Calculated properties

crystal; symmetry; system; functional; remark; magnetization M [μB per atom]
CrNaP2S7; C2; +2.4% (001) biaxial strain, out-of-plane dimension fixed; PBE0; -; 0.27
FeMn2Te3; R-3c; under 4 GPa; revPBE; -; 0.97
delafossite copper(I) chromite; -; -; DFT-PBEsol; not the ground state; 0.75
VCrSe2; C2/m; -2.4% uniaxial strain along [010]; DFT-PBE; -; 0.00